Simulation summary

| formula | symmetry | method | net magnetic moment [μB per atom] |
|---|---|---|---|
| Ni3CuO | Pm-3m | r2SCAN | 0.00 |